Simulation summary

Crystal	Symmetry	System	Functional	Remark	Magnetic moment [μB per atom]	lab value
CsCl-type iron monoaluminide	-	shear strain of +1.5% between the [001] and [110] directions	hybrid DFT (HSE06)	doubtful: the cells may be in different spin or electronic states, so their differences needn't come from the stated change	0.47	-
LiAuMn	I4mm	-	DFT (LDA)	-	1.34	-
CeAuOS	Cmme	-	OFR2	doubtful: the run may have ended in a false, metastable or unconverged electronic or spin state	0.24	-
Pt₃Fe₅	P4/mmm	-	DFT (PBEsol)	-	1.82	-
TaNiF₆	P4/mmm	P4/mmm site ordering, fraction of unlike pairs = 67%	hybrid DFT (HSE06)	-	0.38	-
FeZn2	Pnma	-	DFT (r2SCAN)	-	0.79	-
Al₅Ni₂PtCo₂	I4mm	-	mBEEF	-	0.23	-
Mn₂PbF₆	P-31m	alternating spin-up and spin-down (0001) planes	DFT (r2SCAN)	-	0.00	-
lanthanum ferrite	Pm-3m	-	DFT (LDA)	-	0.53	LaFeO3 (orthorhombic perovskite, Pnma): saturation moment per atom = 0.0088 μB (single crystal, in a saturating field, weak ferromagnetic moment of canted antiferromagnet)
Zn₄Fe₃Ru	P4/mmm	at the lattice parameters of RuFe₃Al₄	DFT (r2SCAN)	doubtful: it relaxed to a cell whose proportions differ from the given one's by over 8%	1.06	-
CrHf₄N₅	R-3m	-	rev-vdW-DF2	-	0.20	-
Co4PdCu	P-6	+1.6% uniaxial strain along [11-20], other dimensions held	DFT (r2SCAN)	-	1.29	-